First-principles data

| compound | space group | method | result |
|---|---|---|---|
| K4SnGeSe6 | P1 | r2SCAN+rVV10 | band centre from the valence band top (filled shells, Ge 4s) -8.99 eV; electrons per atom (filled shells, Ge 4p) 2.3; electrons per atom (filled shells, Se 4p) 4.8; band centre from the valence band top (filled shells, Se 4p) -1.32 eV |
| trigonal CaPbZnCl6 | No. 163 | r2SCAN+rVV10 | band centre from the valence band top (filled shells, Cl 3p) -1.77 eV |